| Compound | System | Theory | Remark | Quadrupole coupling C_Q of ⁶⁷Zn [MHz] |
|---|---|---|---|---|
| a-InGaZnO₄ (low density, 4.75 g/cc) | Zn atom (bonded to 4 O at 1.89 to 2.07 Å), defect-free, melt-quenched sample 4 | HSE06 on r²SCAN geometries | such values missed their lab check; a learned potential made the glass | -21.5 |